Computed values

- m-HfO2, substitutional molybdenum on the hafnium site (MoHf), net spin 2 μB at charge -2 and 1 μB at charge -3: HSE06 hybrid DFT (remark: one charge is never the lowest (negative U); such energies were too low in their lab check) vertical electron photoionization energy of the defect in charge state -3 1.45 eV